Simulation summary

AgCuAl2 (P4/mmm)
functional: MACE-MPA-0 (machine-learned potential)
lowest q = 0 optical phonon frequency ν_opt (minus sign if imaginary): 46.15 cm-1

hexagonal NbP (P-6m2)
functional: PET-MAD-S 1.6 (machine-learned potential)
lowest q = 0 optical phonon frequency ν_opt (minus sign if imaginary): 346.0 cm-1

tetragonal AlSb (P4/mmm)
functional: PBEsol
lowest q = 0 optical phonon frequency ν_opt (minus sign if imaginary): 122.5 cm-1

sphalerite-type CdTe, +1.6% uniaxial deformation along [001], cell otherwise fixed
functional: MACE-MPA-0 (machine-learned potential)
lowest q = 0 optical phonon frequency ν_opt (minus sign if imaginary): 119.5 cm-1

orthorhombic Ga3AlP3Sb (Pmm2)
functional: GFN1-xTB (tight binding)
lowest q = 0 optical phonon frequency ν_opt (minus sign if imaginary): 35.54 cm-1

tetragonal Ca4BiAs (I4mm)
functional: MACE-MPA-0 (machine-learned potential)
lowest q = 0 optical phonon frequency ν_opt (minus sign if imaginary): 65.28 cm-1

antifluorite Rb2S (Fm-3m), -3% biaxial strain in the (001) plane, other dimensions held
functional: r²SCAN
lowest q = 0 optical phonon frequency ν_opt (minus sign if imaginary): 85.71 cm-1

monoclinic MgHgZn2O4 (Cm)
functional: MACE-MPA-0 (machine-learned potential)
lowest q = 0 optical phonon frequency ν_opt (minus sign if imaginary): 33.83 cm-1

orthorhombic AlPS4 (I222), biaxially strained by +1.6% in the (001) plane
functional: r²SCAN+D3(BJ)
lowest q = 0 optical phonon frequency ν_opt (minus sign if imaginary): 73.59 cm-1

hcp Ru (P63/mmc), +1.5% biaxial strain in the (10-10) plane
functional: GFN1-xTB (tight binding)
lowest q = 0 optical phonon frequency ν_opt (minus sign if imaginary): 142.5 cm-1

cubic ordered Si0.375Ge0.625 (P-43m), (001) biaxial strain, ε_∥ = +1%, ε_⊥ = 0
functional: GFN1-xTB (tight binding)
lowest q = 0 optical phonon frequency ν_opt (minus sign if imaginary): 73.54 cm-1

hexagonal AlBNAs (P-6m2)
functional: MACE-MPA-0+D3(BJ) (machine-learned potential)
remark: doubtful: it relaxed to a cell whose proportions differ from the given one's by over 8%
lowest q = 0 optical phonon frequency ν_opt (minus sign if imaginary): -275.8 cm-1

orthorhombic Sr2Ca2As2O (Imm2), fixed Sr2Ca2Sb2O cell
functional: SevenNet-0 (machine-learned potential)
lowest q = 0 optical phonon frequency ν_opt (minus sign if imaginary): -32.62 cm-1

hexagonal RbAuTe2 (P63/mmc), fixed RbYTe2 cell
functional: MACE-MPA-0 (machine-learned potential)
lowest q = 0 optical phonon frequency ν_opt (minus sign if imaginary): -32.36 cm-1

AgP2BiS6, freestanding sheet, fixed AgP2BiSe6 cell
functional: PET-OMAD-S (machine-learned potential)
remark: doubtful: a control may not isolate what it is meant to, or may not be quite as described
lowest q = 0 optical phonon frequency ν_opt (minus sign if imaginary): 26.75 cm-1

monoclinic TaNb5P6 (Cm)
functional: PET-MAD-S 1.6 (machine-learned potential)
lowest q = 0 optical phonon frequency ν_opt (minus sign if imaginary): 112.1 cm-1